Computed values

r2SCAN+rVV10 run on Ge dangling bond back-bonded to two Ge and one O near the Al2O3/Ge(001) interface, 0.9 Å into the Ge from interface 1, the upper (001) face of Ge against Al2O3, total charge 0, reaction: Ge• + H2 → Ge-H + H (remark: one path at one site in one model; the released atom ends up bonded, not free; not checked against measurements) finished: initial-state energy on the reaction path, measured from the bare neutral dangling bond and isolated H2 = -0.08 eV, transition-state energy, ETS, with the bare neutral dangling bond and H2 in the gas phase as the energy zero = 0.57 eV, asymptotic reaction energy (separated reactants to separated products) = 1.51 eV
HSE06-D3//r2SCAN+rVV10 run on atomic O adsorbed on hydroxylated monoclinic ZrO2(-111), with 2.3 terminal OH, 2.3 bridging OH and 2.3 H2O per nm², coverage 0.75 per nm² (remark: not checked against measurements) finished: adsorption energy (negative if bound) = -2.42 eV, ΔE_ads relative to ½ O2(g) = 0.29 eV
r2SCAN run on CdTe (space group F-43m), iron replacing cadmium at the intrinsic stacking fault on the (111) plane, in the q = +1 charge state finished: net atomic charge of Fe from Bader analysis, site nearest the fault plane = 0.88 e, nearest-neighbour distance of Fe at the site closest to the fault plane = 2.634 Å, net atomic charge of Fe from Bader analysis, far from the fault = 0.87 e, nearest-neighbor distance of Fe far from the fault = 2.637 Å
rev-vdW-DF2 run on cyclo[C(CHCH3)CHCH(O)CHCHCH] adsorbed on Mo(111) finished: nearest surface Mo distance from adsorbate C = 2.30 Å, nearest surface Mo distance from adsorbate O = 2.12 Å, longest C–C bond in the adsorbed species = 1.52 Å, C–O bond distance in the adsorbate = 1.47 Å
HSE06 run on HfO4Zr (space group Pc), Al_Zr, polar orthorhombic phase, Hf and Zr in alternate (001) planes, charge +1, spin 1, about C1 symmetry, nucleus: Zr with 7 O at 2.00 to 2.51 Å, 2.51 Å from the atom with the most spin (remark: a lower, rearranged state exists; the isotropic part lacks core polarization) finished: axial hyperfine parameter b of ⁹¹Zr (defined by A∥ = a + 2b) = -0.13 MHz
r2SCAN+rVV10 on rescaled rev-vdW-DF2 geometries run on Br in place of one Si atom 0.6 Å below the Co/Si-terminated CoSi(100) surface, Br relaxes off the site (remark: the same calculation in rev-vdW-DF2 missed its lab check on pure metals; the slab may have a lower magnetic state) finished: energy of segregation from the corresponding site 4.4 Å deep to this site (negative if favorable) = -4.90 eV
r2SCAN+rVV10 run on polar orthorhombic (Pca21) HfO2 with Y on 6.25% of the cation sites and compensating vacancies on 1.56% of the O sites, (001) film at -3% biaxial strain, one quasi-random Hf30Y2O63 cell, single domain, axis 1 the long one and 3 along the polarization as counted from fluorite (remark: not checked against measurements) finished: stiffness matrix element C11 = 476 GPa, stiffness matrix element C22 = 403 GPa, stiffness matrix element C33 = 441 GPa, stiffness matrix element C23 = 161 GPa, stiffness matrix element C13 = 156 GPa, stiffness matrix element C12 = 222 GPa
transition-state theory on optB88-vdW//r2SCAN+rVV10 (no better than guessing on published processes) run on Mo(110) (bare) against a-Si3N4 terminated by NH2 at 4.3 per nm² and NH at 4.3 per nm², initial uptake of bis(tert-butylimido)bis(dimethylamido)molybdenum after the inhibitor (dimethylamino)trimethylsilane (100 Pa; a full layer wherever it stays), gas-phase precursor at a pressure of 10 Pa (remark: r2SCAN+rVV10 missed its lab check on sticking probabilities; first steps on ideal surfaces, not a film's selectivity; one patch of a glass that a learned potential made; the slab has a lower form; this approach missed its lab check on selectivity; uptake on Mo(110) may be too low) finished: lg of the substrate-to-substrate uptake rate ratio, Mo(110) divided by Si3N4, T = 150 °C = -11.5, lg of the substrate-to-substrate uptake rate ratio, Mo(110) divided by Si3N4, T = 250 °C = -10.1
r2SCAN + T-matrix and Boltzmann transport run on diamond (C), Pt_C, charge state +1, 1 unpaired electron, free-carrier scattering neglected (remark: this method missed its lab check on dopants that give free carriers; leaves out scattering by the defect's spin or reorientation; rough, as its electronic state depends on the k-points; the force constants are rough) finished: defect concentration nd that lowers κL by 10% at 300 K = 8.2e+17 cm^-3, defect concentration nd that lowers κL by 50% at 300 K = 1.2e+19 cm^-3
ωB97X-D3(BJ) run on gaseous Zn(OH)(Me-amd)⁻, doublet, anion of: (N,N'-dimethylacetamidinato)(hydroxo)zinc (remark: the ion is at best metastable) finished: Hirshfeld charge on Zn = 0.02 e, hydroxo ligand Hirshfeld charge q(OH) = -0.49 e, Hirshfeld charge on the N,N'-dimethylacetamidinato ligand = -0.53 e, Hirshfeld spin population on the Zn atom = 0.75, spin population (Hirshfeld) of the hydroxido ligand = 0.10, Hirshfeld spin population on the N,N'-dimethylacetamidinato ligand = 0.15
r2SCAN+rVV10 run on NiAl(110) with a terrace Cl coverage of 1.1 nm⁻², etch step *NiCl + *Cl → NiCl2(g) (the Ni is an adatom, and takes Cl from the terrace), 0.92 nm² surface cell (remark: not checked against measurements; the open-shell product is less sure; the saddle may be that of another motion) finished: max_(i<j) (Ej − Ei) along the reaction path, including desorption = 2.62 eV
r2SCAN-D4//ωB97X-D3(BJ) run on gaseous c-C5F8, name: octafluorocyclopentene (remark: this method's mean absolute error is over its lab check's limit) finished: ionization energy without geometry relaxation = 11.16 eV, adiabatic electron affinity EA_ad = 0.99 eV
LAK on r2SCAN geometries run on InGaZnO4 (amorphous), In atom (bonded to 4 O at 2.06 to 2.19 Å), undefected host, quenched structure no. 6 (remark: such values missed their lab check, which had only other elements; a learned potential made the glass; the sign means little, as η is near 1) finished: QCC C_Q for In-115 = -280 MHz
rev-vdW-DF2 run on a 2-atom Rh cluster on Si(111), with one CH3 on each top Si atom, lowest form found, unreacted with the surface (remark: the same calculation in r2SCAN+rVV10 missed its lab check; may include a change of the surface itself; rests on an intact structure that is metastable against reacting with the surface) finished: energy per metal atom referenced to the bulk phase of the metal = 3.62 eV, cluster binding energy per atom with respect to atoms in vacuum (> 0 if bound) = 2.49 eV
HSE06 run on zinc-blende GeSi, C_Si-V_Si pair, an ordered alloy, charge -1, spin 1/2, about Cs symmetry, nucleus: Ge with 1 C at 2.09 Å and 2 Si at 2.50 to 2.51 Å, 3.53 Å from the atom with the most spin (remark: the ground state is unsure; may be spin-contaminated) finished: Voronoi spin population of the atom = -0.235 electrons, s-orbital spin population in the atom's PAW sphere = -0.042 electrons, p-projected spin magnetization within the atom's PAW sphere = -0.106 electrons, d-orbital spin population in the atom's PAW sphere = 0.002 electrons
harmonic transition-state theory on optB88-vdW//rev-vdW-DF2 run on the reaction N(CH3)2* + N2H4* → HN(CH3)2* + NH2NH* on W(110) (remark: the same calculation in rev-vdW-DF2 missed its lab check on barriers) finished: log10(kf/s⁻¹) at 200 °C, per site at unit coverages = 8.3, log10(kf/s⁻¹) at 300 °C, per site at unit coverages = 9.0, log10(kf/s⁻¹) at 400 °C, per site at unit coverages = 9.5, log10 of the site-normalized backward rate constant in s⁻¹ at unit coverages, 300 °C = 4.1
r2SCAN+rVV10 run on polar orthorhombic HfO2 (space group 29) with a cation-site Si fraction of 6.25%, biaxially strained (-1%) (111) film, single Hf30Si2O64 SQS, coherent polarization reversal by exchange of the polar and nonpolar spacer layers (remark: not checked against measurements) finished: total energy change on polarization reversal with the dopant configuration frozen = 0.0 meV per formula unit, c-axis spontaneous polarization, half the polarization change on switching = 38.4 μC/cm2, projection of the spontaneous electric polarisation onto the film normal = 22.8 μC/cm2
CCSD(T)//ωB97X-D3(BJ) run on gas-phase dissociative ionization e⁻ + ZrCp(NH2) → Zr(NH2) + Cp⁺ + 2 e⁻ (remark: not checked against measurements; a ground state's spin is unsure) finished: minimum energy thermochemically required for the reaction at 0 K = 12.89 eV
B3LYP-D4/C-PCM with no outer waters run on Ru(C3H4N2)(OH)(H2O)4²⁺ (aq), octahedral, doublet, ligand bound by 1 ring N, protonated at ring N; ligand, in any protonation state: pyrazole finished: bond distance d(O–H) for the H with the most positive atomic charge = 0.974 Å, ZPVE = 500.1 kJ mol⁻¹, CN_Ru = 6
r2SCAN+rVV10 run on unsupported (010) nanosheet comprising 6 cationic layers of m-HfO2 (P21/c), per face and per 26 Å² cell: 1 O exchanged, each for 2 F (remark: the same calculation in HSE06 missed its lab check; the k-mesh can miss a band edge) finished: ionization energy (IE) from the bulk VBM to the mean vacuum level of the two faces = 8.32 eV
ωB97M-V//ωB97X-D3(BJ) run on gas-phase dissociation TaCl4(OSiMe3)⁻ → TaCl3(OSiMe3)⁻ + Cl (remark: not checked against measurements; far from the other functionals; spin-contaminated) finished: reaction energy for dissociation at 0 K = 4.47 eV
vdW-DF2 run on atomic F adsorbed on clean Re(0001), adsorbate surface density 0.95 × 10¹⁸ m⁻² (remark: the same calculation in r2SCAN+rVV10 missed its lab check) finished: adsorption energy (negative if bound) = -4.19 eV, ΔE_ads relative to ½ F2(g) = -3.28 eV
PBEsol run on SrTiO3–BaTiO3 perovskite superlattice with (110) orientation, 1 and 1 cation planes in turn, stress-free, space group Pm, pseudocubic axes a ≤ b (remark: not checked against measurements) finished: unit-cell edge length a = 3.950 Å, cell length b = 3.950 Å, c lattice parameter = 3.924 Å, cell volume divided by the number of formula units = 61.22 Å³, avg. ∠M–X–M (X = anion linking MX₆ octahedra) = 173.9 deg, max. cell-angle deviation from 90° = 0.1 deg
HSE06 ΔSCF run on amorphous Al2O3 on amorphous InGa3Zn2O8, O atom (bonded to 1 Ga at 1.89 Å, 1 Zn at 1.93 Å and 1 W at 1.97 Å; bonded to the added W; 1.9 Å into the amorphous InGa3Zn2O8 from the interface) at W on Ga's site with added H (charge +3; spin moment 1 μB; 2.7 Å into the amorphous InGa3Zn2O8 from the interface) in a stack (remark: atoms' shifts narrowly missed their lab check; one small model of the interface; the mean of any spin-split line; includes a wider rearrangement of the stack; a lower structure may be missing) finished: ΔBE(O 1s) vs. the interior mean of defect-free amorphous InGa3Zn2O8 = 1.45 eV